Simulation summary

| Crystal | Symmetry | Method | Result |
|---|---|---|---|
| NbV2Rh | #131 | DFT (r2SCAN) | calculated energy band gap 0.00 eV |
| MgZn4Co6O16 | #8 | r2SCAN+U | net magnetic moment μ 0.15 μ_B/atom |
| CsCuGeF6 | #5 | DFT (r2SCAN) | r2SCAN Eg w/o SOC 2.05 eV |
| MgInSn2 | P4/mmm | DFT (r2SCAN) | V/N 25.4 Å³/atom |
| LaIr2Ga3 | #63 | DFT (r2SCAN) | average Bader volume of La 22.1 Å^3; average Bader volume of Ir 21.9 Å^3; average Bader volume of Ga 14.6 Å^3 |
| BaSn2Bi | #63 | r2SCAN+rVV10 | Drude plasma frequency 4.38 eV; root mean square (RMS) electron velocity on the Fermi surface 6.42 ×10⁵ m/s; ρλ 18.4 ×10⁻¹⁶ Ω m²; minimum plasma energy ħω_p 2.99 eV; ωp,max 5.75 eV; resistivity × MFP along the best axis 12.1 ×10⁻¹⁶ Ω m² |
| TiV2Au | #40 | DFT (r2SCAN) | average partial charge on titanium by Bader partitioning 1.13 e; average partial charge on vanadium by Bader partitioning 0.52 e; average partial charge on gold by Bader partitioning -2.17 e |
| Sr2InNpS6 | P21/c | r2SCAN+rVV10 | V/N 24.4 Å³/atom |